Within DFT (LDA), orthorhombic CoCuNiTi [Pmmm] is found to have an average DOS within approximately ±0.2 eV of the Fermi level of 0.239 states/eV per atom and a Fermi-surface average of v_F of 3.015 10⁵ m/s.
Within DFT (PBEsol), cubic Co3Ga [Pm-3m] (+2% biaxial strain parallel to (001), zero out-of-plane strain) is found to have an average DOS within approximately ±0.2 eV of the Fermi level of 1.663 states/eV per atom, a Fermi-surface average of v_F of 1.419 10⁵ m/s, a spin polarization around the Fermi energy of -87.13 %, a highest spin magnetic moment among all atomic sites of 1.409 Bohr magnetons, a magnetocrystalline anisotropy K per atom (K > 0 for an easy axis) of -0.003 meV/atom and a MCA energy density (+ easy axis, − easy plane) of -0.045 MJ/m³.
Within hybrid DFT (HSE06), Ru3CoAgAl4 [Fmm2] (+2.4% biaxial strain in the (001) plane) (remark: doubtful: the average over energy may be far from the value at the Fermi level itself, and can even change the other way) is found to have an average DOS within approximately ±0.2 eV of the Fermi level of 0.284 states/eV per atom.
tetragonal CrPd3 [I4/mmm] (-2.4% equibiaxial strain in (001)) was studied in DFT (r2SCAN), where its average DOS within approximately ±0.2 eV of the Fermi level equals 1.215 states/eV per atom, its spin polarization around the Fermi energy equals 61.95 % and its highest spin magnetic moment among all atomic sites equals 3.506 Bohr magnetons.
Within r2SCAN+rVV10, tetragonal Ba2FeTaO6 (barium iron tantalate) [P4/mmm] (+0.8% equibiaxial strain in (001)) (remark: not the ground state) is found to have an average DOS within approximately ±0.2 eV of the Fermi level of 0.141 states/eV per atom, a spin polarization around the Fermi energy of -68.82 % and a highest spin magnetic moment among all atomic sites of 4.025 Bohr magnetons.
Within DFT (PBEsol), tetragonal AgHfZr2 [P4/mmm] is found to have an average DOS within approximately ±0.2 eV of the Fermi level of 0.782 states/eV per atom and a Fermi-surface average of v_F of 2.849 10⁵ m/s.
orthorhombic Si4TaVZr2 [Pmmm] (under 12 GPa) was studied in DFT (r2SCAN), where its average DOS within approximately ±0.2 eV of the Fermi level equals 0.409 states/eV per atom.
monoclinic C2TaV2 [C2/c] was studied in WC, where its average DOS within approximately ±0.2 eV of the Fermi level equals 0.556 states/eV per atom.